NbReS4, 2D slab by r2SCAN => calculated band-gap energy 1.26 eV
TlI-type tin monosulfide by HSE06@PBE => calculated band-gap energy 0.70 eV [expt.: SnS (α, herzenbergite): band gap = 1.1 eV (bulk)]
CoNiSi4 (R-3m, no. 166), +2% (0001) biaxial strain, out-of-plane dimension fixed by LDA => calculated band-gap energy 0.00 eV
Cd5SSe4 (R3m, no. 160) by PBEsol => calculated band-gap energy 0.50 eV
Ge2N2O (Cmc21, no. 36), -0.5% [001] uniaxial strain by vdW-DF-C09 => calculated band-gap energy 2.54 eV
InGaAlN3 (P3m1, no. 156) by HSE06 => calculated band-gap energy 1.97 eV
WMoO6 (P4mm, no. 99), at 3 GPa by PBE0@PBE => calculated band-gap energy 2.42 eV
CuSc2Al3O8 (P1, no. 1) by HSEsol => calculated band-gap energy 3.38 eV
Na4MgTe2Cl2 (I4/mmm, no. 139), uniaxial strain ∥ [110]: -2.25%, transverse dimensions constant by PBE => calculated band-gap energy 0.68 eV
SrPbZr2O6 (I-42m, no. 121) by HSEsol => calculated band-gap energy 4.47 eV
LaYCo4P4 (C2/m, no. 12), without spin polarization by PBE => calculated band-gap energy 0.00 eV
CdSn5S6 (Pm, no. 6), biaxially strained by +0.75% in the (010) plane by rVV10 => calculated band-gap energy 0.57 eV
SrCaO2 (P-6m2, no. 187) by PBEsol => calculated band-gap energy 3.00 eV
Al2SeS (P-3m1), P3m1 order with 0% unlike pairs by r2SCAN+D4 => calculated band-gap energy 1.53 eV
AuTe2Cl (Cmcm, no. 63), at 2 GPa by PBEsol => calculated band-gap energy 0.00 eV
ZrO2 (Pca21) by HSEsol => calculated band-gap energy 5.49 eV [expt.: ZrO2 (phase not stated): band gap = 5.8 eV (indirect)]
Sn3Ge2SiN8 (Pm, no. 6), biaxially strained by +2% in the (001) plane by GLLB-SC => calculated band-gap energy 2.23 eV
TaV2NbSi4 (Pmmm, no. 47), at 4 GPa by PBEsol => calculated band-gap energy 0.00 eV
NbCrAlC (P-6m2, no. 187) by MS2 => calculated band-gap energy 0.00 eV
Ga2AlAs3 (Cm, no. 8) by HSE06@PBE => calculated band-gap energy 1.46 eV
CsAgH4SO5 (Cm, no. 8) by PBE0@PBE => calculated band-gap energy 5.17 eV
Sn3GeSi (R3m, no. 160) by LAK => calculated band-gap energy 0.00 eV
Sr2FeH6 (Fm-3m, no. 225) by PBE => calculated band-gap energy 1.27 eV
Mg2SSe (P4/mmm), +1.5% uniaxial strain along [110] by GW (G0W0 from PBE) => calculated band-gap energy 3.40 eV
Pb2ZrTiO6 (P4mm), +2.4% biaxial strain in the (001) plane, other dimensions held by PBEsol => calculated band-gap energy 1.72 eV
MoSiC2 (R3m, no. 160), biaxially strained by -1.2% in the (10-10) plane by PBE => calculated band-gap energy 0.00 eV
Ti4Cu5Ni (P4/mmm, no. 123), at the lattice parameters of Ti4Co5Ni by LDA => calculated band-gap energy 0.00 eV
MgCuAl2 (Cmcm, no. 63), sheared by +0.75% between the [100] and [010] axes by PBE => calculated band-gap energy 0.00 eV
Cd4SSeTe2 (Pm, no. 6), +0.5% [010] uniaxial strain by PBE (remark: doubtful: the gap is so narrow that the bands may be crossed or inverted) => calculated band-gap energy 0.13 eV
HfTiIr2Si4 (Pm) by LAK => calculated band-gap energy 0.00 eV
rutile SnO2 (P42/mnm) by r2SCAN => calculated band-gap energy 1.77 eV [expt.: band gap = 3.6 eV (bulk)]
Co3Ge2Se2 (R-3m, no. 166), +2.4% [0001] uniaxial strain by PBEsol => calculated band-gap energy 0.00 eV